Simulation summary

formula  space group  theory  cell length a [Å]  unit-cell edge length c [Å]  volumetric mass density [g/cm³]  ⟨dNN⟩ [Å]  shortest Ta–X distance (X in the first shell) [Å]  longest Ta bond length in the first coordination shell [Å]
TaNbVC2  R3m  r2SCAN meta-GGA  3.093  21.66  9.681  2.143  2.143  2.143